DFT results

| Compound | Symmetry | Case | Theory | Remark | Work function Φ [eV] |
|---|---|---|---|---|---|
| Sc$_5$SnTe$_5$(100) surface | C2/m | 12.2 Å thick film | r²SCAN | - | 3.9 |
| TlNiO$_3$(100) surface | Pnma | 5.3 Å thick film | PBEsol | - | 5.7 |
| La$_2$Pd$_2$Sn(100) surface | P4/mbm | 7.8 Å thick film | TM | - | 2.8 |
| SrCaGa2 | - | (010) film, about 8 Å thick (on the ordered crystal's own axes), with Mg for the outermost Ca | vdW-DF-C09 | - | 2.5 |
| TiTaSn | - | (001) film, about 7 Å thick | LDA | - | 4.1 |
| (0001)-oriented AuPt₂Te₃ surface | #164 | t_film = 15.3 Å | r2SCAN+SOC | - | 4.9 |
| Sc3Ir2Cu | P4/mmm | (110) surface, 4.4 Å film | HSE06 | - | 3.6 |
| NbPtCu | - | film, in (11-20) orientation,, ≈9 Å thick, Cu → Ni substitution at the outermost Cu sites | v2-sregTM | - | 4.8 |
| CaFeCoC$_2$(100) surface | I-4m2 | 8.5 Å thick film | LDA | - | 4.1 |
| NiSbAs | Pmn21 | (110) surface, 8.9 Å film | HSE06 | - | 4.8 |
| Au$_3$Sn$_4$(100) surface | C2/m | 3.8 Å thick film | HSE06 | - | 4.5 |
| Mg$_5$In(10-10) surface | R32 | 9.5 Å thick film | r²SCAN | - | 3.6 |
| NbPt$_3$Al$_2$(101) surface | P4/mmm | 10.9 Å thick film | EV93 | - | 4.0 |
| MoCrC(11-20) surface | P3m1 | 5.9 Å thick film | r²SCAN | doubtful | 4.0 |
| LaSc2Al3 | - | (110) film, about 12 Å thick (on the ordered crystal's own axes), with In for the outermost Al | r²SCAN | - | 3.5 |
| Hf3Pt2NiAl3 | P-62m | (10-10) surface, 12.2 Å film | PBEsol | - | 4.1 |